When C₁₆H₁₆Cl₂N₄O₆ (P1̄) is calculated with r2SCAN+rVV10, the first-order pressure coefficient of the electronic gap is -84.4 meV/GPa, the calculated derivative of the band gap with respect to ln V is 1.21 eV, the calculated aV (lowest direct gap) is 1.12 eV and the bulk modulus is 14.3 GPa.
We ran r²SCAN on La₂Be₂O₅ (C2/c) and found that its first-order pressure coefficient of the electronic gap is -2.3 meV/GPa, its calculated derivative of the band gap with respect to ln V is 0.34 eV, its calculated aV (lowest direct gap) is -1.08 eV and its bulk modulus is 150 GPa.
When C6H2O2N2Cl2 (P-1) is calculated with r2SCAN+rVV10, the first-order pressure coefficient of the electronic gap is -58.8 meV/GPa, the calculated derivative of the band gap with respect to ln V is 0.74 eV, the calculated aV (lowest direct gap) is 0.83 eV and the bulk modulus is 12.6 GPa.
We ran r2SCAN+U+rVV10 on Co(SO4)2 (C2/m) and found that its first-order pressure coefficient of the electronic gap is 53.9 meV/GPa, its calculated derivative of the band gap with respect to ln V is -0.88 eV, its calculated aV (lowest direct gap) is -1.09 eV, its logarithmic volume derivative of the magnetic moment is 0.68 and its bulk modulus is 16.4 GPa.